{"compound": "monoclinic FePSe", "space_group": "P2_1/c", "method": "r2SCAN", "electric field gradient Vzz at Fe [×10²¹ V/m²]": -6.01, "ηQ(Fe)": 0.32, "electric field gradient Vzz at P [×10²¹ V/m²]": 10.2, "ηQ(P)": 0.26, "electric field gradient Vzz at Se [×10²¹ V/m²]": -13.1, "ηQ(Se)": 0.33}
{"compound": "hexagonal Zr4SiC2S", "space_group": "P-6m2", "method": "r2SCAN", "electric field gradient Vzz at Si [×10²¹ V/m²]": -8.64, "ηQ(Si)": 0.00, "electric field gradient Vzz at C [×10²¹ V/m²]": 0.29, "ηQ(C)": 0.00, "electric field gradient Vzz at S [×10²¹ V/m²]": 2.77, "ηQ(S)": 0.00}
{"compound": "orthorhombic Cu2MgSiSe2S2", "space_group": "Fmm2", "method": "r2SCAN", "electric field gradient Vzz at S [×10²¹ V/m²]": 10.3, "ηQ(S)": 0.36, "unsigned quadrupole coupling constant (QCC) of S [MHz]": 17.4, "highest S NQR frequency [MHz]": 8.86}
{"compound": "Hf2ZrNi3PdAs4", "space_group": "Pm", "method": "r2SCAN", "electric field gradient Vzz at Zr [×10²¹ V/m²]": -2.79, "ηQ(Zr)": 0.70, "unsigned quadrupole coupling constant (QCC) of Zr [MHz]": 11.9, "highest Zr NQR frequency [MHz]": 3.30}
{"compound": "tetragonal intermetallic Sr2Pt3AuIn4", "space_group": "P-4m2", "method": "r2SCAN", "electric field gradient Vzz at Sr [×10²¹ V/m²]": -0.67, "ηQ(Sr)": 0.32, "unsigned quadrupole coupling constant (QCC) of Sr [MHz]": 4.97, "highest Sr NQR frequency [MHz]": 0.821}
{"compound": "monoclinic barium cerium niobium oxide (Ba2CeNbO6)", "space_group": "C2/m", "method": "r2SCAN+U", "electric field gradient Vzz at Ba [×10²¹ V/m²]": -5.69, "ηQ(Ba)": 0.69, "unsigned quadrupole coupling constant (QCC) of Ba [MHz]": 32.5, "highest Ba NQR frequency [MHz]": 17.5, "electric field gradient Vzz at Nb [×10²¹ V/m²]": 0.75, "ηQ(Nb)": 0.91}
{"compound": "rhombohedral strontium iron palladium oxide (Sr2FePdO6)", "space_group": "R-3", "method": "r2SCAN+U", "electric field gradient Vzz at O [×10²¹ V/m²]": 13.9, "ηQ(O)": 0.03, "unsigned quadrupole coupling constant (QCC) of O [MHz]": 8.60, "highest O NQR frequency [MHz]": 2.58}
{"compound": "Ba2InTiSe5", "space_group": "Cmc21", "method": "r2SCAN+rVV10", "electric field gradient Vzz at In [×10²¹ V/m²]": 9.67, "ηQ(In)": 0.79, "unsigned quadrupole coupling constant (QCC) of In [MHz]": 181, "highest In NQR frequency [MHz]": 28.5, "electric field gradient Vzz at Ti [×10²¹ V/m²]": 6.30, "ηQ(Ti)": 0.08}
{"compound": "orthorhombic zirconium tin antimonide (ZrSnSb)", "space_group": "Fddd", "method": "r2SCAN", "electric field gradient Vzz at Zr [×10²¹ V/m²]": -5.33, "ηQ(Zr)": 0.59, "unsigned quadrupole coupling constant (QCC) of Zr [MHz]": 22.7, "highest Zr NQR frequency [MHz]": 6.42, "electric field gradient Vzz at Sn [×10²¹ V/m²]": -35.5, "ηQ(Sn)": 0.44}
{"compound": "orthorhombic intermetallic Sr2Cu2In", "space_group": "Immm", "method": "r2SCAN", "electric field gradient Vzz at Sr [×10²¹ V/m²]": 3.18, "ηQ(Sr)": 0.43, "unsigned quadrupole coupling constant (QCC) of Sr [MHz]": 23.4, "highest Sr NQR frequency [MHz]": 3.85, "electric field gradient Vzz at Cu [×10²¹ V/m²]": 5.26, "ηQ(Cu)": 0.33}
{"compound": "tetragonal intermetallic SrPd2GaSn", "space_group": "P4/nmm", "method": "r2SCAN", "electric field gradient Vzz at Sr [×10²¹ V/m²]": -0.56, "ηQ(Sr)": 0.00, "unsigned quadrupole coupling constant (QCC) of Sr [MHz]": 4.09, "highest Sr NQR frequency [MHz]": 0.682, "electric field gradient Vzz at Ga [×10²¹ V/m²]": 3.10, "ηQ(Ga)": 0.00}
{"compound": "Sr2ZnMoO6", "space_group": "I4/m", "method": "r2SCAN", "electric field gradient Vzz at Sr [×10²¹ V/m²]": -4.48, "ηQ(Sr)": 0.00, "unsigned quadrupole coupling constant (QCC) of Sr [MHz]": 33.0, "highest Sr NQR frequency [MHz]": 5.50, "electric field gradient Vzz at Zn [×10²¹ V/m²]": 0.65, "ηQ(Zn)": 0.00}